Relaxed structures from a DFT study of interstitial La at the 90° Shockley partial in Si (Fd-3m)

They can include metastable forms and reference structures, such as a clean host or a free molecule. Learned potentials proposed many of the starting structures, and made any amorphous part.

The host after the guest has left (Si576), relaxed in r2SCAN:
576
Lattice="18.8433 -18.9121 -0.0004 21.0148 18.9121 -0.0003 0 0 15.3992" pbc="T T T"
Si 16.481 -15.4 0.025
Si 16.412 -13.035 0.01
Si 23.079 -12.98 0.036
Si 18.634 -12.228 0.015
Si 25.253 -12.136 0.04
Si 11.917 -9.865 0.01
Si 25.239 -9.796 0.005
Si 7.472 -6.643 0.035
Si 9.706 -5.786 0.032
Si 29.743 -3.604 0.015
Si 35.272 2.663 0.005
Si 30.651 5.877 0.042
Si 32.91 6.641 0.011
Si 26.243 9.073 0.002
Si 15.205 9.807 0.004
Si 28.482 9.874 0.024
Si 21.763 12.202 0.013
Si 17.382 12.917 0.001
Si 23.973 13.001 0.025
Si 17.327 15.245 0.012
Si 23.88 15.36 0.05
Si 19.46 16.138 0.017
Si 20.995 -16.15 0.062
Si 9.699 -3.369 0.052
Si 31.949 -2.896 0.131
Si 5.073 -2.742 0.079
Si 2.478 0.404 0.133
Si 8.636 2.903 0.121
Si 30.578 3.501 0.069
Si 4.329 3.577 0.079
Si 15.193 12.133 0.056
Si 4.736 -0.388 0.226
Si 9.088 0.625 0.513
Si 32.318 -0.622 0.592
Si 11.355 0.631 1.422
Si 34.544 -0.593 1.648
Si 15.739 -0.401 1.706
Si 13.151 -3.478 1.821
Si 15.451 -2.748 1.83
Si 22.354 -0.39 1.83
Si 18.001 0.384 1.783
Si 24.584 0.423 1.835
Si 18.271 2.733 1.838
Si 11.763 2.913 1.787
Si 13.978 3.595 1.816
Si 17.647 -16.17 1.947
Si 19.761 -13.007 1.943
Si 15.248 -12.279 1.927
Si 15.259 -9.89 1.908
Si 21.942 -9.844 1.92
Si 28.516 -9.789 1.888
Si 17.496 -9.089 1.908
Si 10.805 -9.031 1.939
Si 24.141 -9.024 1.923
Si 30.741 -6.782 1.902
Si 17.546 -6.718 1.878
Si 24.178 -6.676 1.9
Si 10.827 -6.624 1.944
Si 13.085 -5.861 1.871
Si 19.781 -5.919 1.883
Si 26.387 -5.885 1.894
Si 19.893 -3.557 1.856
Si 26.477 -3.538 1.889
Si 35.052 -2.872 1.909
Si 28.691 -2.777 1.92
Si 22.128 -2.744 1.867
Si 28.861 -0.411 1.863
Si 38.924 0.376 1.945
Si 24.912 2.768 1.89
Si 34.017 3.369 1.934
Si 20.505 3.539 1.86
Si 27.191 3.54 1.923
Si 34.02 5.79 1.929
Si 14.041 5.935 1.858
Si 20.621 5.896 1.885
Si 27.294 5.907 1.926
Si 16.253 6.684 1.884
Si 22.85 6.699 1.899
Si 9.676 6.807 1.871
Si 16.285 9.024 1.923
Si 22.894 9.061 1.918
Si 11.898 9.814 1.888
Si 18.484 9.823 1.918
Si 25.122 9.858 1.93
Si 18.46 12.171 1.941
Si 25.109 12.226 1.947
Si 20.647 12.992 1.938
Si 19.852 -15.364 1.969
Si 21.964 -12.201 1.951
Si 32.932 -6.024 1.995
Si 6.32 -5.878 1.964
Si 6.252 -3.507 1.991
Si 8.473 -2.645 2.012
Si 1.356 -0.408 2.018
Si 31.663 2.65 2.012
Si 5.429 2.773 2.012
Si 7.556 3.668 2.033
Si 7.498 6 1.97
Si 29.552 6.67 1.978
Si 29.588 9.062 1.96
Si 20.55 15.349 1.955
Si 22.739 16.152 1.975
Si 32.903 -3.704 2.075
Si 5.81 0.428 2.168
Si 31.053 0.346 2.277
Si 8.088 -0.307 2.37
Si 12.374 -0.304 3.42
Si 14.668 0.402 3.608
Si 12.031 -2.647 3.737
Si 19.06 -0.41 3.728
Si 35.428 0.315 3.746
Si 14.983 2.747 3.735
Si 10.762 3.765 3.738
Si 18.617 -9.867 3.836
Si 14.155 -9.067 3.83
Si 20.835 -9.065 3.84
Si 27.417 -9.041 3.815
Si 14.194 -6.682 3.799
Si 20.875 -6.706 3.814
Si 27.426 -6.72 3.816
Si 29.644 -6.041 3.817
Si 16.449 -5.915 3.799
Si 23.089 -5.897 3.82
Si 29.657 -3.734 3.826
Si 16.551 -3.55 3.763
Si 23.189 -3.543 3.798
Si 18.812 -2.763 3.779
Si 25.404 -2.746 3.805
Si 25.576 -0.39 3.779
Si 37.791 -0.424 3.843
Si 21.303 0.403 3.764
Si 27.784 0.377 3.752
Si 35.263 2.693 3.844
Si 21.578 2.753 3.793
Si 17.209 3.524 3.767
Si 23.828 3.56 3.817
Si 17.317 5.877 3.803
Si 23.947 5.921 3.83
Si 10.769 6.07 3.784
Si 12.988 6.744 3.789
Si 19.532 6.679 3.813
Si 19.576 9.034 3.837
Si 12.996 9.065 3.816
Si 21.784 9.845 3.844
Si 20.984 -16.155 3.898
Si 16.48 -15.399 3.861
Si 16.409 -13.031 3.853
Si 23.068 -12.991 3.881
Si 18.632 -12.23 3.86
Si 25.242 -12.154 3.887
Si 11.917 -9.868 3.857
Si 25.219 -9.82 3.851
Si 7.474 -6.64 3.889
Si 9.709 -5.787 3.882
Si 9.703 -3.37 3.901
Si 5.075 -2.741 3.922
Si 2.462 0.401 3.94
Si 28.283 2.706 3.857
Si 4.319 3.568 3.921
Si 30.665 5.83 3.916
Si 32.916 6.637 3.864
Si 26.193 6.708 3.851
Si 26.241 9.081 3.86
Si 15.201 9.811 3.853
Si 28.482 9.879 3.885
Si 15.181 12.139 3.905
Si 21.763 12.205 3.859
Si 17.35 12.976 3.86
Si 23.973 13.003 3.872
Si 17.262 15.328 3.882
Si 23.882 15.362 3.893
Si 19.424 16.154 3.874
Si 31.782 -2.86 3.991
Si 8.636 2.904 3.97
Si 30.617 3.428 3.968
Si 4.727 -0.388 4.051
Si 31.162 -0.613 4.449
Si 9.094 0.626 4.361
Si 11.357 0.632 5.271
Si 28.967 -0.633 5.469
Si 15.738 -0.402 5.565
Si 11.762 2.916 5.638
Si 28.515 -9.787 5.738
Si 17.557 -6.703 5.73
Si 24.155 -6.703 5.75
Si 13.087 -5.861 5.721
Si 19.791 -5.91 5.737
Si 26.359 -5.936 5.741
Si 19.9 -3.551 5.712
Si 26.411 -3.605 5.732
Si 13.152 -3.479 5.672
Si 28.617 -2.923 5.731
Si 15.452 -2.749 5.683
Si 22.135 -2.743 5.726
Si 22.358 -0.389 5.704
Si 17.999 0.382 5.65
Si 24.589 0.422 5.719
Si 38.967 0.391 5.749
Si 18.268 2.73 5.694
Si 24.923 2.766 5.746
Si 20.5 3.537 5.719
Si 13.977 3.599 5.668
Si 14.039 5.939 5.713
Si 20.62 5.893 5.737
Si 16.252 6.685 5.731
Si 9.675 6.808 5.722
Si 11.899 9.819 5.742
Si 17.656 -16.16 5.788
Si 19.858 -15.361 5.813
Si 13.07 -13.033 5.787
Si 19.763 -13.005 5.79
Si 15.298 -12.226 5.78
Si 21.963 -12.207 5.799
Si 15.284 -9.853 5.759
Si 21.934 -9.853 5.77
Si 17.517 -9.067 5.759
Si 10.809 -9.032 5.79
Si 24.13 -9.044 5.773
Si 30.737 -6.776 5.751
Si 10.829 -6.625 5.794
Si 32.92 -5.982 5.821
Si 6.319 -5.871 5.813
Si 6.253 -3.501 5.837
Si 34.997 -2.776 5.807
Si 1.381 -0.402 5.835
Si 34.564 -0.435 5.834
Si 27.209 3.533 5.776
Si 34.148 3.504 5.795
Si 27.303 5.902 5.778
Si 7.496 6 5.819
Si 22.845 6.702 5.755
Si 29.566 6.656 5.833
Si 16.285 9.024 5.766
Si 22.894 9.064 5.768
Si 29.596 9.054 5.812
Si 18.48 9.832 5.758
Si 25.12 9.864 5.784
Si 18.457 12.184 5.773
Si 25.109 12.231 5.796
Si 20.647 12.997 5.78
Si 20.553 15.355 5.793
Si 22.743 16.155 5.813
Si 32.865 -3.646 5.891
Si 8.475 -2.643 5.858
Si 31.918 2.669 5.876
Si 5.423 2.774 5.857
Si 7.552 3.668 5.88
Si 5.805 0.428 6.001
Si 8.085 -0.305 6.211
Si 32.3 0.332 6.235
Si 12.368 -0.304 7.27
Si 28.056 0.327 7.469
Si 14.659 0.402 7.459
Si 16.555 -3.546 7.617
Si 18.818 -2.76 7.636
Si 12.028 -2.648 7.587
Si 19.074 -0.409 7.594
Si 25.76 -0.391 7.57
Si 21.326 0.4 7.638
Si 35.778 0.414 7.64
Si 14.979 2.747 7.586
Si 21.584 2.752 7.646
Si 17.203 3.526 7.618
Si 10.759 3.768 7.588
Si 10.768 6.075 7.637
Si 12.985 6.755 7.643
Si 20.986 -16.15 7.748
Si 16.546 -15.352 7.724
Si 16.448 -12.993 7.709
Si 23.07 -12.988 7.732
Si 18.663 -12.205 7.714
Si 25.244 -12.151 7.738
Si 11.926 -9.855 7.713
Si 18.635 -9.845 7.689
Si 25.223 -9.816 7.703
Si 14.166 -9.056 7.683
Si 20.851 -9.05 7.693
Si 27.421 -9.037 7.669
Si 14.199 -6.674 7.652
Si 20.89 -6.692 7.668
Si 27.434 -6.716 7.67
Si 7.473 -6.637 7.735
Si 29.654 -6.032 7.675
Si 16.455 -5.91 7.652
Si 23.106 -5.885 7.674
Si 9.708 -5.786 7.73
Si 29.665 -3.725 7.67
Si 23.214 -3.529 7.656
Si 25.437 -2.736 7.657
Si 38.005 -0.401 7.714
Si 28.379 2.68 7.657
Si 35.352 2.756 7.715
Si 23.835 3.556 7.669
Si 17.314 5.879 7.652
Si 23.95 5.918 7.68
Si 19.529 6.68 7.658
Si 26.197 6.705 7.698
Si 32.942 6.656 7.72
Si 19.576 9.034 7.674
Si 12.993 9.079 7.673
Si 26.243 9.08 7.708
Si 15.202 9.823 7.689
Si 21.783 9.848 7.69
Si 28.482 9.882 7.728
Si 15.187 12.154 7.724
Si 21.765 12.207 7.701
Si 17.364 12.976 7.696
Si 23.974 13.008 7.718
Si 17.285 15.327 7.705
Si 23.886 15.367 7.736
Si 19.451 16.151 7.719
Si 9.7 -3.369 7.751
Si 31.808 -2.884 7.849
Si 5.077 -2.736 7.767
Si 2.478 0.406 7.773
Si 8.632 2.907 7.82
Si 30.72 3.386 7.788
Si 4.321 3.571 7.772
Si 30.705 5.806 7.753
Si 4.736 -0.382 7.89
Si 9.084 0.629 8.209
Si 31.398 -0.608 8.316
Si 11.349 0.632 9.12
Si 29.155 -0.568 9.312
Si 15.731 -0.401 9.413
Si 13.149 -3.478 9.523
Si 15.449 -2.748 9.533
Si 22.459 -0.389 9.544
Si 17.99 0.385 9.498
Si 24.748 0.401 9.543
Si 18.266 2.734 9.543
Si 11.758 2.915 9.487
Si 13.973 3.599 9.518
Si 13.096 -13.016 9.644
Si 19.779 -12.991 9.647
Si 15.319 -12.209 9.635
Si 15.295 -9.84 9.613
Si 21.95 -9.837 9.624
Si 28.521 -9.776 9.594
Si 17.527 -9.056 9.612
Si 10.81 -9.026 9.64
Si 24.148 -9.023 9.626
Si 17.566 -6.693 9.583
Si 24.184 -6.678 9.604
Si 30.749 -6.741 9.619
Si 10.827 -6.621 9.645
Si 13.086 -5.859 9.572
Si 19.802 -5.901 9.59
Si 26.394 -5.898 9.596
Si 26.477 -3.559 9.586
Si 19.916 -3.543 9.566
Si 28.695 -2.847 9.584
Si 35.058 -2.783 9.629
Si 22.158 -2.735 9.58
Si 34.836 -0.409 9.587
Si 39.092 0.416 9.629
Si 24.961 2.756 9.576
Si 20.498 3.542 9.564
Si 27.25 3.502 9.58
Si 14.037 5.94 9.561
Si 20.617 5.898 9.583
Si 27.32 5.882 9.607
Si 16.249 6.689 9.577
Si 22.844 6.705 9.599
Si 9.678 6.817 9.575
Si 16.283 9.03 9.606
Si 22.893 9.067 9.614
Si 29.598 9.056 9.647
Si 11.9 9.846 9.603
Si 18.487 9.818 9.597
Si 25.118 9.866 9.629
Si 18.472 12.163 9.602
Si 25.107 12.233 9.643
Si 20.658 12.989 9.627
Si 20.574 15.345 9.636
Si 17.685 -16.146 9.658
Si 19.881 -15.347 9.675
Si 21.977 -12.192 9.654
Si 32.954 -6.003 9.662
Si 6.317 -5.868 9.66
Si 32.933 -3.68 9.723
Si 6.25 -3.499 9.687
Si 8.471 -2.642 9.708
Si 1.461 -0.394 9.702
Si 31.986 2.671 9.737
Si 5.423 2.778 9.71
Si 34.196 3.525 9.659
Si 7.553 3.673 9.732
Si 7.499 6.006 9.671
Si 29.574 6.658 9.651
Si 22.76 16.154 9.663
Si 5.799 0.43 9.854
Si 32.648 0.37 10.009
Si 8.079 -0.304 10.061
Si 12.362 -0.304 11.119
Si 14.653 0.402 11.307
Si 12.024 -2.647 11.437
Si 19.085 -0.408 11.422
Si 28.257 0.344 11.399
Si 21.345 0.401 11.448
Si 14.979 2.747 11.434
Si 10.758 3.766 11.438
Si 18.637 -9.845 11.542
Si 14.164 -9.055 11.534
Si 20.855 -9.045 11.545
Si 27.446 -8.991 11.522
Si 14.198 -6.673 11.503
Si 20.9 -6.686 11.519
Si 27.482 -6.655 11.526
Si 16.453 -5.909 11.501
Si 23.12 -5.873 11.526
Si 29.7 -5.91 11.54
Si 16.555 -3.545 11.465
Si 23.244 -3.517 11.507
Si 18.818 -2.758 11.48
Si 25.481 -2.719 11.514
Si 25.892 -0.388 11.451
Si 35.908 0.383 11.482
Si 28.383 2.709 11.5
Si 21.592 2.754 11.482
Si 17.201 3.531 11.466
Si 23.847 3.553 11.494
Si 17.312 5.886 11.5
Si 23.953 5.916 11.517
Si 10.768 6.073 11.486
Si 19.529 6.682 11.508
Si 26.201 6.698 11.526
Si 12.985 6.753 11.492
Si 19.576 9.035 11.525
Si 12.995 9.077 11.522
Si 26.243 9.076 11.547
Si 15.207 9.811 11.539
Si 21.785 9.845 11.54
Si 17.389 12.933 11.527
Si 17.331 15.267 11.514
Si 20.999 -16.144 11.609
Si 16.538 -15.364 11.59
Si 16.444 -13.003 11.566
Si 23.083 -12.974 11.586
Si 18.661 -12.206 11.57
Si 25.257 -12.13 11.591
Si 11.926 -9.852 11.563
Si 25.246 -9.788 11.556
Si 7.47 -6.637 11.581
Si 9.705 -5.784 11.581
Si 29.761 -3.561 11.553
Si 9.696 -3.367 11.602
Si 5.078 -2.738 11.623
Si 38.105 -0.407 11.562
Si 35.348 2.71 11.587
Si 30.686 3.437 11.595
Si 4.332 3.582 11.628
Si 30.698 5.838 11.575
Si 32.938 6.66 11.564
Si 28.48 9.882 11.567
Si 15.202 12.136 11.576
Si 21.767 12.203 11.554
Si 23.976 13.005 11.571
Si 23.887 15.363 11.592
Si 19.479 16.137 11.563
Si 31.978 -2.853 11.692
Si 2.503 0.412 11.657
Si 8.631 2.906 11.671
Si 4.75 -0.382 11.759
Si 9.076 0.626 12.062
Si 32.568 -0.613 12.16
Si 11.344 0.63 12.971
Si 34.745 -0.636 13.201
Si 15.736 -0.401 13.254
Si 17.998 0.387 13.331
Si 11.759 2.912 13.336
Si 28.521 -9.777 13.441
Si 17.555 -6.709 13.43
Si 13.084 -5.859 13.421
Si 19.792 -5.91 13.435
Si 13.148 -3.477 13.371
Si 19.91 -3.549 13.407
Si 15.448 -2.747 13.38
Si 22.151 -2.736 13.418
Si 22.434 -0.387 13.364
Si 24.708 0.409 13.35
Si 18.27 2.736 13.387
Si 24.945 2.762 13.416
Si 20.505 3.542 13.407
Si 27.225 3.523 13.42
Si 13.974 3.595 13.366
Si 14.04 5.935 13.408
Si 20.62 5.899 13.432
Si 27.307 5.897 13.449
Si 16.25 6.69 13.43
Si 22.849 6.701 13.445
Si 9.677 6.816 13.423
Si 11.896 9.844 13.446
Si 17.681 -16.157 13.515
Si 19.877 -15.348 13.53
Si 19.778 -12.993 13.5
Si 15.268 -12.261 13.482
Si 21.978 -12.187 13.505
Si 15.27 -9.876 13.462
Si 21.956 -9.83 13.474
Si 17.507 -9.079 13.46
Si 10.806 -9.026 13.489
Si 24.156 -9.008 13.476
Si 24.202 -6.658 13.454
Si 30.746 -6.743 13.463
Si 10.825 -6.621 13.495
Si 32.959 -6.05 13.525
Si 6.317 -5.875 13.513
Si 26.416 -5.86 13.451
Si 6.248 -3.504 13.542
Si 26.526 -3.51 13.45
Si 35.132 -2.926 13.459
Si 28.753 -2.743 13.486
Si 29.133 -0.404 13.494
Si 39.086 0.405 13.515
Si 34.067 3.403 13.498
Si 34.045 5.814 13.486
Si 7.5 6.006 13.521
Si 29.561 6.671 13.489
Si 16.284 9.03 13.465
Si 22.894 9.063 13.465
Si 29.591 9.063 13.491
Si 18.488 9.816 13.453
Si 25.121 9.858 13.477
Si 18.473 12.16 13.464
Si 25.107 12.227 13.496
Si 20.659 12.983 13.483
Si 20.57 15.336 13.495
Si 22.756 16.15 13.521
Si 32.975 -3.743 13.591
Si 8.469 -2.643 13.562
Si 1.458 -0.4 13.577
Si 31.742 2.667 13.589
Si 5.427 2.777 13.564
Si 7.555 3.672 13.584
Si 5.798 0.429 13.723
Si 8.078 -0.306 13.922
Si 31.401 0.333 13.918
Si 12.368 -0.304 14.967
Si 35.641 0.31 15.212
Si 14.662 0.402 15.154
Si 14.194 -6.681 15.35
Si 16.448 -5.914 15.348
Si 16.552 -3.549 15.311
Si 23.215 -3.53 15.35
Si 18.814 -2.761 15.323
Si 12.027 -2.647 15.287
Si 19.075 -0.409 15.261
Si 25.677 -0.375 15.325
Si 21.328 0.402 15.282
Si 27.914 0.414 15.308
Si 14.983 2.746 15.282
Si 21.588 2.754 15.331
Si 17.207 3.528 15.314
Si 23.842 3.553 15.346
Si 10.761 3.765 15.287
Si 10.769 6.07 15.333
Si 12.987 6.745 15.337
Si 18.621 -9.864 15.388
Si 14.154 -9.066 15.381
Si 20.84 -9.058 15.391
Si 27.439 -9.004 15.37
Si 20.885 -6.699 15.364
Si 27.47 -6.671 15.375
Si 23.103 -5.884 15.37
Si 29.687 -5.943 15.39
Si 25.439 -2.725 15.359
Si 37.926 -0.424 15.357
Si 28.28 2.753 15.384
Si 17.315 5.883 15.351
Si 23.952 5.916 15.369
Si 19.531 6.683 15.361
Si 26.2 6.697 15.384
Si 19.574 9.039 15.384
Si 12.996 9.067 15.362
Si 21.785 9.843 15.394
